Calculations on a pseudomorphic Pd film on Cu(100) with r²SCAN+rVV10 (remark: this method missed its lab check on wetting) yield a binding energy per atom of the first monolayer against free atoms (positive if bound) of 4.48 eV and an energy per atom to bury the first monolayer under the substrate's top layer of 0.05 eV. Calculations on the initial uptake of HfCl4 after the inhibitor pyridine (100 Pa; a full layer wherever it stays) on bare Cu(111) versus methylated amorphous SiO2 (a model of SiOCH), with 2.8 Si-CH3 and 1.4 OH per nm² (precursor at 10 Pa) with transition-state theory on rev-vdW-DF2//r²SCAN+rVV10 (no better than guessing on published processes) (remark: this method missed its lab check on sticking probabilities; first steps on ideal surfaces, not a film's selectivity; one patch of a glass that a learned potential made; the limits are for a further step that takes 1 s or no time; the slab may have a lower form; this approach missed its lab check on selectivity; uptake on Cu(111) is rough) yield a lower limit of log10 of the uptake rate on Cu(111) over that on SiOCH (150 °C) of -7.3, a lower limit of log10 of the uptake rate on Cu(111) over that on SiOCH (250 °C) of -8.1, a lower limit of log10 of the uptake rate on Cu(111) over that on SiOCH (350 °C) of -8.7, a upper limit of log10 of the uptake rate on Cu(111) over that on SiOCH (150 °C) of 1.5, a upper limit of log10 of the uptake rate on Cu(111) over that on SiOCH (250 °C) of 2.0 and a upper limit of log10 of the uptake rate on Cu(111) over that on SiOCH (350 °C) of 2.3. With transition-state theory on rev-vdW-DF2//r²SCAN+rVV10, we obtain for the reaction Hf(NEtMe)4 → Hf(NEtMe)3* + NEtMe* (Hf(NEtMe)4 = tetrakis(ethylmethylamido)hafnium) at a full inhibitor layer of acetic acid (bound by AcOH → C2H3O2* + ½ H2; 7.6 per nm²), less one molecule per cell, on bare (0001) face of ruthenium (1.57 nm² cell, gas at 10 Pa) (remark: not checked against measurements; from a constrained structure, not a true saddle; with estimated vibrations) a log10 of the rate constant of the reaction from the adsorbed state in s⁻¹ (250 °C) of -27.9. Calculations on an isolated pair of neutral Mn and Ba atoms (lowest electronic state found, relative to the separate atoms) with scalar-relativistic MP2 (remark: not checked against measurements; far from CCSD(T), as second order isn't enough) yield an interaction energy (1.4 Å apart) of 23.27 eV and an interaction energy (1.6 Å apart) of 7.784 eV. With ωB97M-V//r²SCAN+rVV10, we obtain for the reaction O-H* + HfCpCl3 → O-Hf(C5H5)Cl2* + HCl (HfCpCl3 = trichloro(cyclopentadienyl)hafnium) at a full inhibitor layer of bis(dimethylamino)dimethylsilane (bound by SiMe2(NMe2)2 + H* → SiC4H12N* + C2H7N; 1.7 per nm²) on OH-terminated amorphous HfO2 (6.7 OH nm⁻²) (1.19 nm² cell) (remark: not checked against measurements; one patch of a glass that a learned potential made) a reaction energy (from the separated reactants to the separated products) of 0.54 eV. Calculations on Hf(NMe2)4 adsorbed on hydroxylated wurtzite ZnO(10-10), with 3.0 terminal OH, 3.0 bridging OH and 3.0 H2O per nm² (coverage 0.75 per nm², reacted: HfC8H25N4 (with H from the surface, on O)) with ωB97M-V//r²SCAN+rVV10 (remark: not checked against measurements; other products may be lower) yield a reactive adsorption energy from the gas (negative if exothermic) of -2.47 eV. Calculations on the band of the Si-H stretch of SiH bonded to Ge and two Si (one mode per cell) at the reacting site before the step GeH3* → GeH* + H2(g) (at two bonded surface atoms (Ge-GeH3 and Ge-H)) on otherwise H-passivated (110) surface of Si (1.3 nm² cell) with rev-vdW-DF2 yield a mean length of the stretching bonds of 1.507 Å. Calculations on a Ta-on-C substitution in zincblende carborundum (charge +1, Ta relaxed off the site) with r²SCAN + T-matrix (remark: not checked against measurements; the defect's scattering is probably a little low; a weak resonance can come from the cell's size) yield a resonant phonon-scattering frequency of 3.5 THz. With r²SCAN on HSE06 geometries, we obtain for a defect pair of a Sn-on-In substitution and an In-site vacancy in cubic indium sesquioxide (charge -1, spin 1/2, on the In site with 6 O at a mean 2.18 Å and the In site with 6 O at a mean 2.19 Å, about C1 symmetry) (remark: this charge is never the stable one) a net spin on all the In atoms of -0.03 electrons, a net spin on all the O atoms of 1.03 electrons and a net spin on all the Sn atoms of 0.00 electrons. Calculations on neutral loss of NH2 on electron ionization of gaseous WO2(NH2)2 (products: WO2(NH2)⁺ + NH2 + 2 e⁻) with ωB97M-V//ωB97X-D3(BJ) (remark: not checked against measurements) yield a thermochemical threshold energy at 0 K of 13.05 eV. With binary-encounter-Bethe (BEB) theory on Hartree-Fock orbitals with an ωB97M-V threshold, we obtain for gaseous Hacnac (name: 4-methylamino-3-penten-2-one) (remark: not checked against measurements) a total electron-impact ionization cross section at 8 eV of 0.0384 Å², a total electron-impact ionization cross section at 10 eV of 0.482 Å², a total electron-impact ionization cross section at 12 eV of 0.993 Å², a total electron-impact ionization cross section at 15 eV of 2.08 Å², a total electron-impact ionization cross section at 20 eV of 5.43 Å² and a total electron-impact ionization cross section at 30 eV of 11.0 Å². Calculations on the dissociation of adsorbed MoOCl4 into adsorbed MoCl4 and O on Mo-covered, Si-terminated tetragonal MoSi2(112) (19.4 Mo nm⁻²) (1.24 nm² cell) with r²SCAN+rVV10//rev-vdW-DF2 (remark: the same calculation in rev-vdW-DF2 missed its lab check on clean surfaces' barriers; the barrier may be far too high, as the path may not begin at the reactant's lowest pose; the surface itself rearranges; the layer rearranges into a lower form than its reference; only an estimate, as no saddle converged; the clean surface's value is doubtful) yield an energy of the transition state less that on the clean surface, both relative to the gas of -4.97 eV. Calculations on Nb(CO)3* dissociation to Nb(CO)2* + CO* on NbSi2(10-12)-Si with rev-vdW-DF2 yield a Nb-C distance in the transition state (breaking bond) of 2.80 Å, a magnitude of the transition state's imaginary frequency (rigid slab) of 75 cm-1, a net Bader charge on the adsorbate in the transition state of -0.03 e and a zero-point correction to the forward barrier of -0.02 eV. Calculations on a shorted capacitor of wurtzite GaN (0001) between W-ended WN(0001) electrodes (8 cation planes thick, NiAs-type WN strained to fit the film, single domain) with r²SCAN+rVV10 (remark: not checked against measurements) yield a mean out-of-plane polar cation-anion offset in the bulk of 0.64 Å. Calculations on the I-loss channel forming SeI3⁻ in DEA to gaseous SeI4 with CCSD(T)//ωB97X-D3(BJ) (remark: not checked against measurements) yield a thermochemical threshold energy at 0 K of -3.26 eV. With ωB97X-D3(BJ), we obtain for gaseous PH(iPr)⁺ (singlet, rearranged, cation of: hydrido(isopropyl)phosphorus) a Hirshfeld charge on the P atom of 0.42 e.